Simulation summary

With HSE06, we obtain for corundum-type vanadium sesquioxide(10-11) surface [#167] (slab thickness = 6.0 Å) a magnetic moment of 0.8 μ_B/atom.

With HSE06, we obtain for ZnVO3(100) surface [#62] (slab thickness = 10.2 Å) a magnetic moment of 0.2 μ_B/atom.